NaUF6 [Fm-3m] | r2SCAN+U shifted to the HSE06 gap | long-wavelength refractive index 1.41 | electronic dielectric constant 1.98 | refractive index at 589 nm 1.42 | Abbe number 52 | direct absorption onset at α = 1 μm⁻¹ 6.74 eV | theoretical offset of the absorption onset above the band gap 2.38 eV